Computed values

r2SCAN run on amorphous Ga-Zn oxide (Ga:Zn = 1:5), O atom (neighbours Ga at 1.85 Å (which has 4 O), Zn at 1.88 Å (4 O), Zn at 1.91 Å (4 O)), defect-free, quenched sample 2 (remark: not checked against measurements; a learned potential made the glass) finished: initial-state contribution to the O 1s binding energy shift from the average over O atoms in the defect-free film = -0.21 eV
r2SCAN+rVV10 run on bare Cu(100), reaction MoO2Cl2 → MoO2Cl* + Cl* (dissociative adsorption), 1.01 nm² cell finished: ΔE_ZPE of the intrinsic activation barrier (adsorbed state → TS) = -0.01 eV, zero-point correction to E_TS, with the separated reactants as the zero of energy = -0.01 eV, ZPE shift of the initial-state adsorption energy (before reaction) = 0.00 eV, difference in zero-point energy between the product and the separated reactants (product minus reactants) = -0.01 eV
PBEsol (partly with r2SCAN force constants) + T-matrix and Boltzmann transport run on 4H-silicon carbide, bismuth at the carbon position, 4H polytype, C(h) site, q = +1, no phonon-carrier scattering, defect concentration 1×10²⁰ cm⁻³, directionally averaged (remark: the same calculation in r2SCAN missed its lab check on dopants that give free carriers; the defect's scattering is probably a little low; from a small supercell, whose images affect the defect strongly) finished: lattice thermal conductivity reduction at 300 K = 73 %, added lattice thermal resistivity Δ(1/κ_L) at 300 K = 6.2 m K/kW
RPBE//r2SCAN+rVV10 run on clean (0001) surface of Ru, reaction ZnEt2 → ZnEt* + Et* (dissociative adsorption), 1.01 nm² surface cell (remark: not checked against measurements) finished: E(product) − E(separated reactants) = -0.80 eV, E(product, best site found) − E(separated reactants) = -1.01 eV
r2SCAN on r2SCAN+rVV10 geometries run on hydroxylated (-111) surface of monoclinic HfO2 with 2.3 terminal and 2.3 bridging OH groups per nm², O atom (in C9H17HfN2O3; bonded to 2 O) of the adsorbed product of the step O-Hf(C5H5)(NMe2)2* + O3 → O-Hf(NMe2)2(C5H5O3)* (earlier: HfCp(NMe2)3 binds at O-H and loses NMe2 as HNMe2), coverage = 0.76/nm2 (remark: the product may have lower forms; less sure, as electrons probably drifted into a level that the hole pulls down) finished: net Bader charge of the core-ionized oxygen atom, core-hole charge included = 0.04 e, increase in the adsorbate's Bader electron population with the core hole (an overestimate of the charge transfer) = 0.15
HSE06 on r2SCAN geometries run on BAs (F-43m), intrinsic stacking fault on (111), repeated every 47 Å finished: calculated band gap of the unfaulted crystal = 1.827 eV
PBEsol on r2SCAN+rVV10 geometries run on slab model of the monoclinic ZrO2 (101) surface (P21/c, free-standing, 3 cation layers), adsorbate-free (remark: not checked against measurements; it may have no barrier to the lower form; only metastable) finished: surface energy γ (mean of both faces) = 1.82 J/m², E − E(bulk monoclinic P21/c) = 1576.1 meV per cation, vacuum-level difference ΔE_vac between the two sides (absolute value) = 0.01 eV
unimolecular rate theory on PBE0-D3(BJ) run on gaseous vtms, 10 Pa in 100 Pa of N2, vtms: vinyltrimethylsilane, SiC5H12 (remark: the same calculation in ωB97M-V missed its lab check on main-group rates; faster routes may be missing) finished: lg(k_upper / s⁻¹) at 100 °C, one-step unimolecular decomposition, sum over channels = -31.8, lg(k_upper / s⁻¹) at 200 °C, one-step unimolecular decomposition, sum over channels = -21.1, lg(k_upper / s⁻¹) at 300 °C, one-step unimolecular decomposition, sum over channels = -14.1, lg(k_upper / s⁻¹) at 400 °C, one-step unimolecular decomposition, sum over channels = -9.2, minimum possible temperature for the overall single-step unimolecular decomposition rate to reach 0.01 s⁻¹ = 635 °C
r2SCAN run on amorphous ternary oxide containing indium and zinc in a mole ratio of 1 to 1, Zn atom (bonded to 4 O; 3.46 Å from the defect) at an O vacancy holding one H (charge +1; as H on metal; the missing O was bonded to 3 In and 1 Zn; nearest metals Zn at 2.0 Å, In at 2.2 Å, In at 2.2 Å, In at 2.7 Å and Zn at 3.3 Å) (remark: such values missed their lab check; a learned potential made the glass) finished: ⁶⁷Zn quadrupolar coupling constant C_Q = 10.8 MHz, η_Q = 0.69
HISS run on self-trapped holes (a peroxide at charge +2) in amorphous InGaZnO4 of low density (4.75 g/cm³), on atoms within a few Å of an O site at the top of the valence band, originally bonded to Ga at 1.85 Å, Zn at 1.99 Å, In at 2.07 Å (remark: a learned potential made the glass; not checked against measurements, and a related check on crystals missed; one site in one model) finished: charge-state transition level (2+/0) under the CBM = 2.27 eV, charge-state transition level (2+/0) referenced to the VBM = 0.77 eV
scalar-relativistic r2SCAN run on isolated Co⁰–Y⁰ atom pair, putative electronic ground state finished: energy of the second-lowest electron configuration found relative to the lowest at r = 0.4 Å = 0.05 eV, energy of the second-lowest electron configuration found relative to the lowest at r = 0.45 Å = 0.19 eV, energy of the second-lowest electron configuration found relative to the lowest at r = 0.5 Å = 0.72 eV, energy of the second-lowest electron configuration found relative to the lowest at r = 0.6 Å = 0.08 eV, energy of the second-lowest electron configuration found relative to the lowest at r = 1.1 Å = 0.99 eV, energy of the second-lowest electron configuration found relative to the lowest at r = 1.2 Å = 0.86 eV
harmonic transition-state theory on RPBE//rev-vdW-DF2 run on CH dissociation (CH* → C* + H*) on Mo(110) with atomic oxygen preadsorbed at 10.7 nm⁻², surface cell area 1.12 nm² (remark: the layer has a lower arrangement that the search missed; the layer rearranges into a higher form than its reference, and a lower one may exist) finished: 200 °C forward rate constant, log10(k/s⁻¹) = 1.3, 300 °C forward rate constant, log10(k/s⁻¹) = 3.4, 400 °C forward rate constant, log10(k/s⁻¹) = 4.8
HSE06 on r2SCAN geometries run on amorphous ternary oxide containing indium and gallium in a mole ratio of 3 to 1, O atom (bonded to 2 In and 1 Ga; 3.85 Å from the defect) at an O vacancy (charge +2; the missing O was bonded to 1 In and 2 Ga; nearest metals Ga at 2.1 Å, In at 2.3 Å, Ga at 2.8 Å, In at 3.4 Å and Ga at 3.4 Å) (remark: such values missed their lab check; a learned potential made the glass; includes a lasting rearrangement of the glass) finished: ¹⁷O quadrupolar coupling constant C_Q = 5.38 MHz
transition-state theory on HSE06-D3(BJ)//r2SCAN+rVV10 run on (101) surface of α-cristobalite SiO2 with 4.9 Q³ silanols per nm², reaction O-H* + GeCl4 → O-GeCl3* + HCl (first ligand exchange), 1.63 nm² supercell (remark: r2SCAN+rVV10 missed its lab check on barriers; a higher saddle may lie on the way) finished: lg(r/s⁻¹) per vacant site for reaction from the gas phase at 100 °C and 1 Torr = -4.2, lg(r/s⁻¹) per vacant site for reaction from the gas phase at 200 °C and 1 Torr = -3.2, lg(r/s⁻¹) per vacant site for reaction from the gas phase at 300 °C and 1 Torr = -2.5, lg(r/s⁻¹) per vacant site for reaction from the gas phase at 400 °C and 1 Torr = -2.0, log10(k_f/s⁻¹) at 100 °C starting from the adsorbed pre-reaction complex = 0.8, log10(k_f/s⁻¹) at 200 °C starting from the adsorbed pre-reaction complex = 3.1
optB88-vdW//rev-vdW-DF2 run on HCHO/W(110) adsorption system (remark: the same calculation in rev-vdW-DF2 missed its lab check on binding energies) finished: G_ads (harmonic), 10 Pa, 200 °C = -1.11 eV, G_ads (harmonic), 10 Pa, 300 °C = -0.85 eV, G_ads (harmonic), 10 Pa, 400 °C = -0.59 eV
PBEsol on r2SCAN geometries run on tantalum monocarbide (Fm-3m), vacancy-mediated aluminum diffusion, on the C sublattice, in a pair with one C vacancy (remark: the same calculation in r2SCAN missed its lab check) finished: activation energy of diffusion at a fixed vacancy concentration = 2.24 eV
r2SCAN run on 2H-aluminum nitride, iron at the aluminum position, global-minimum configuration found for each charge state (remark: not checked against measurements) finished: minimum eigenvalue of the elastic dipole tensor P(q = +1), electron chemical potential at the VBM (positive for a defect that expands the host) = 0.7 eV, second-largest principal value of the elastic dipole tensor P_ij at q = +1 with the Fermi level at the valence band edge (positive sign for expansion) = 0.7 eV, most positive principal value of the elastic dipole tensor for charge state +1, Fermi level pinned at the VBM (positive for an expansive defect) = 3.1 eV
r2SCAN+rVV10 run on amorphous TiO2 with 4.1 OH per nm², H2O adsorbed on a full inhibitor layer of aniline (bound by aniline + OH* → C6H6N* + H2O; 2.7 per nm²), 1.46 nm² cell (remark: one patch of a glass that a learned potential made) finished: change in surface dipole moment per simulation cell upon adsorption (positive when its positive end faces outward) = 0.03 e Å, ΔZPE for adsorption = 0.10 eV, harmonic adsorption entropy at 250 °C and 1 bar = -146 J/(mol K)
PBEsol run on cluster of 4 Pt atoms on the clean Ti termination of TiN(111), lowest-energy structure found, unreacted with the surface (remark: the same calculation in r2SCAN+rVV10 missed its lab check; includes a change of the slab's own moment; a larger cell may hold a lower, longer shape; the slab's magnetism may be an artefact) finished: binding energy per atom relative to isolated adatoms (positive = bound) = 0.13 eV, E_detach (one atom to an isolated adatom) = 0.21 eV, excess energy per atom relative to the bulk metal = -1.11 eV, energy to split into supported clusters of 2 and 2 atoms = 0.35 eV
LAK on r2SCAN geometries run on amorphous ternary oxide containing indium and zinc in a mole ratio of 5 to 1, H atom (neighbours Zn at 1.77 Å (which has 3 O), In at 1.95 Å (5 O); nearest O at 2.74 and 2.82 Å; H at 1.74 Å) at an O vacancy holding two H (charge +1; as two H on metals; the missing O was bonded to 4 In and 1 Zn; nearest metals Zn at 1.9 Å, In at 2.4 Å, In at 2.6 Å, In at 2.8 Å and In at 2.8 Å) (remark: a learned potential made the glass; the structure isn't a minimum in HSE06; this form is never the stable one in HSE06) finished: atomic s spin population ρ_s in the PAW sphere = 0.105 electrons
r2SCAN run on amorphous Ga2O3, O atom (bonded to 3 Ga; 2.65 Å from the defect) at an O vacancy holding one H (charge -1; as H on metal; the missing O was bonded to 3 Ga; nearest metals Ga at 1.7 Å, Ga at 1.9 Å, Ga at 2.2 Å, Ga at 2.7 Å and Ga at 3.2 Å) (remark: not checked against measurements; a learned potential made the glass; metals trap two of the electrons, and in HSE06 such forms are almost never as stable as charge +1; without the cell's charged background, about 0.2 eV higher per unit of positive charge; with the core hole its sign may differ) finished: initial-state contribution to the O 1s binding energy shift from the average over O atoms in the defect-free film = -0.28 eV, initial-state O 1s core-level shift (CLS) from the same atom's binding energy in the pristine structure = -0.33 eV
B3LYP-D4/C-PCM run on Sn(OH)3-OIn(OH)2(H2O) (solvent: water), reactant, before attack at the bond written as a dash finished: length of the Sn–O bond to the leaving group = 1.942 Å
HSE06 run on diamond cubic silicon, interstitial carbon atom complexed with tin on a lattice site, charge -1, spin 1/2, about Cs symmetry, nucleus: Si with 1 C at 1.79 Å, 2 Si at 2.31 Å and 1 Sn at 2.62 Å, 2.67 Å from the atom with the most spin (remark: probably depends on the cell's size; the isotropic part lacks core polarization) finished: eigenvalue of A(²⁹Si) closest to zero = -48.5 MHz, ²⁹Si hyperfine parameter A_2 (principal values ordered by magnitude) = -49.5 MHz, silicon-29 hyperfine interaction along the principal axis of strongest coupling = -53.9 MHz
r2SCAN run on absorbed moisture (a single H2O, molecular or as two -OH groups) in amorphous indium-gallium-zinc oxide with a metal atom ratio of 3:1:1 (remark: a learned potential made the glass; not checked against measurements, and a related check on crystals missed) finished: standard deviation over sites beside voids of the energy as two hydroxyls less that as the whole molecule = 0.29 eV